- GeSi5N8 (#82), neutral V_Si (site 2 of 2), 28-atom supercell: DFT (LDA) total spin magnetic moment of the cell 4 Bohr magnetons, highest spin moment of any atom 0.541 Bohr magnetons